[HSE06] Ti on Al's site in a stack of amorphous Al2O3 between TiN(001) electrodes with 5.2 more O per nm², 9.4 Å from the electrode's outer plane at interface 1, in the amorphous Al2O3, at a site bonded to 4 O, 8.6×10¹³ per cm² (remark: one site in one model): formal charge state of the defect at the electrode's E_F = 1 e, Bader electrons gained by the electrode from the defect = 0.36, shortest bond length of the Ti atom, to O = 1.780 Å, charge state of the Ti atom by Bader charge partitioning = 2.37 e
[LAK] Ti on Hf's site in a stack of amorphous HfO2 and amorphous SiO2 between TiN(001) electrodes with 1.7 more O per nm², 11.4 Å from the electrode's outer plane at interface 1 (with the amorphous HfO2) and 0.8 Å from the boundary between the oxides, in the amorphous HfO2, at a site bonded to 6 O, 8.6×10¹³ per cm² (remark: one site in one model; the charge is unsure): formal charge state of the defect at the electrode's E_F = -1 e